Computed values

Formula & Symmetry & Case & Method & Remark & Defect formation enthalpy ΔH$_f$ [eV] \\
\hline
ordered Si$_{0.5}$Ge$_{0.25}$Sn$_{0.25}$ & Pmm2, no. 25 & neutral Sn-on-Si antisite (site 2 of 4), 32-atom cell, chemical potentials of the pure elements & DFT (LDA) & - & 0.15 \\
LaAgOSe & P4/nmm, no. 129 & neutral La-site vacancy, 32-atom cell, chemical potentials of the pure elements & DFT-r2SCAN & - & 10.67 \\
SrMnTeO$_6$ & P312, no. 149 & neutral O-site vacancy, 27-atom cell, chemical potentials of the pure elements & DFT-HSE06 & doubtful: it includes the strain energy of another functional's geometry & 3.15 \\
Be4B & P4/nmm & neutral Be vacancy (11-fold site), 40-atom cell, B-rich & PET-OMat-S (machine-learned potential) & - & 1.02 \\
Sc-Ti-Ir compound ScTi$_2$Ir$_9$ & P4/mmm, no. 123 & neutral Ir-site vacancy (site 1 of 4), 48-atom cell, chemical potentials of the pure elements & DFT-HSE06 & doubtful: it includes the strain energy of another functional's geometry & 2.72 \\
Cr-Ir-Rh compound CrIr$_2$Rh & I4/mmm, no. 139 & neutral Ir-site vacancy, 32-atom cell, chemical potentials of the pure elements & SevenNet-0 (machine-learned potential) & - & 2.04 \\
Ti$_3$VO$_6$ (titanium vanadium oxide) & Pm, no. 6 & neutral O-site vacancy (site 6 of 6), 30-atom cell, chemical potentials of the pure elements & DFT-r2SCAN & doubtful: it includes the strain energy of another functional's geometry & 5.91 \\
AgRhSnS$_4$ (silver rhodium tin sulfide) & Imma, no. 74 & neutral S-on-Rh antisite, 28-atom cell, chemical potentials of the pure elements & DFT-r2SCAN & - & 4.33 \\
Mg-Zn compound Mg$_4$Zn$_3$ & P6/mmm, no. 191 & neutral Mg-site vacancy (14-fold site), 42-atom host supercell, Zn-rich regime & PET-OMAD-S (machine-learned potential) & - & 0.59 \\
NaTl$_2$MnCl$_6$ (sodium thallium manganese chloride) & I4/m, no. 87 & neutral interstitial Tl, 30-atom cell, chemical potentials of the pure elements & SCAN+rVV10 & doubtful: it includes the strain energy of another functional's geometry & -0.35 \\
Cd$_7$ZnSe$_5$Te$_3$ & P3m1, no. 156 & neutral Te-site vacancy (site 3 of 3), 48-atom cell, chemical potentials of the pure elements & DFT (LDA) & doubtful: it includes the strain energy of another functional's geometry & 2.64 \\
B2 TiZn & - & neutral Ti-on-Zn antisite, 32-atom host supercell, Zn-rich regime & DFT (LDA) & doubtful: it includes the strain energy of another functional's geometry & 1.24 \\